DFT results

LiHC2O2 (space group No. 2) was studied in r2SCAN+rVV10, where its heat of formation equals -1.13 eV/atom.

the barium molybdenum oxide Ba4Mo3O10 (space group No. 4) was studied in hybrid DFT (HSE06), where its heat of formation equals -2.43 eV/atom.

the aluminum bismuth phosphide Al2BiP (space group No. 122) was studied in r2SCAN+rVV10, where its heat of formation equals -0.30 eV/atom.

Within r2SCAN+rVV10, the lanthanum neodymium selenide LaNdSe3 (space group No. 62) is found to have a heat of formation of -2.30 eV/atom.

Fe2P5O16 (space group No. 13) was studied in DFT (r2SCAN), where its heat of formation equals -2.11 eV/atom.

the magnesium cadmium sulfide MgCd2S3 (space group No. 36) was studied in r2SCAN+rVV10, where its heat of formation equals -1.07 eV/atom.

Within DFT (r2SCAN), the titanium iridium boride Ti2Ir6B (space group No. 225) is found to have a heat of formation of -0.76 eV/atom.

Ag2HgGeSe2S2 (space group No. 5) was studied in DFT (r2SCAN), where its heat of formation equals -0.27 eV/atom.

the thallium silver vanadium fluoride TlAg11V12F72 (space group No. 12) was studied in DFT (r2SCAN), where its heat of formation equals -2.56 eV/atom.

paramontroseite VO2 was studied in DFT (r2SCAN), where its heat of formation equals -2.57 eV/atom. In the lab, V2O4 (P21/c) shows a formation enthalpy of -342 kcal/mol (298 K).

the niobium selenide Nb3Se4 (space group No. 176) was studied in DFT (PBEsol), where its heat of formation equals -0.94 eV/atom.

Within DFT (r2SCAN), kappa-phase Hf9Mo4Ge is found to have a heat of formation of -0.23 eV/atom.

the magnesium manganese niobium oxide Mg2MnNb2O8 (space group No. 15) was studied in DFT (r2SCAN), where its heat of formation equals -2.83 eV/atom.

Within DFT-LDA, TiWRe2 (space group Fm-3m) is found to have a heat of formation of -0.34 eV/atom.

Within DFT (r2SCAN), the Li-Pt compound LiPt (space group No. 187) is found to have a heat of formation of -0.64 eV/atom.

the hafnium telluride Hf3Te2 (space group No. 139) was studied in r2SCAN+rVV10, where its heat of formation equals -0.71 eV/atom.